Computed values

According to GGA-PBEsol, a (110)-oriented film of GaP (~12 Å thick, outermost P replaced by Sb) has a conduction band minimum below the vacuum level of 3.97 eV.